Simulation summary

## Ga1 N2 Y1 (P3m1), (11$\bar{2}$0) in-plane biaxial strain of -0.75%
PBEsol results
mean electron mass: 0.14 electron masses

## B2 N1 P1 (P3m1), biaxially strained by +1.5% in the (0001) plane, cell otherwise fixed
PBE results
remark: doubtful
mean electron mass: 0.43 electron masses